DFT results

Calculations on the N primary knock-on atom (PKA) in gallium nitride (GaN) in P6_3mc, no. 186 (B4 (wurtzite) structure, knock-on atom with 4 bonds to Ga, 192-atom box at 0 K, knock-on direction [-1 0.57 0.43 0.55], 33° from aiming at a first neighbour, Ga atom at forward distance 1.6 Å and lateral offset 1.1 Å, one simulation with 17.2 eV initial kinetic energy) with r2SCAN molecular dynamics yield a t(E_pot,max) of 97.4 fs, a PKA displacement at the potential energy maximum of 4.21 Å, a d_min(Ga–Ga) reached in the cell of 2.56 Å, a minimum Ga–N distance reached in the cell of 1.38 Å and a d_min(N–N) reached in the cell of 1.33 Å.
Calculations on the N primary knock-on atom (PKA) in boron nitride (BN) in F-43m, no. 216 (4-fold coordinated by B, 184 atoms in the cell, 0 K, knock-on direction ≈3° from [111] and 68° from an outward bond vector, B atom 4.7 Å ahead and 0.2 Å off that line, one run with recoil energy 32.6 eV) with r2SCAN molecular dynamics yield a t(E_pot,max) of 34.4 fs, a PKA displacement at the potential energy maximum of 2.66 Å, a d_min(B–B) reached in the cell of 2.17 Å, a minimum B–N distance reached in the cell of 1.23 Å and a d_min(N–N) reached in the cell of 1.22 Å.